When triclinic B₆As₃PSb₂ (P1) is calculated with optB86b-vdW (remark: doubtful: it includes the strain energy of another functional's geometry), the formation energy referenced to the Imm2 phases of B₃As₂Sb and B₃P₂Sb is 2.861 meV atom⁻¹.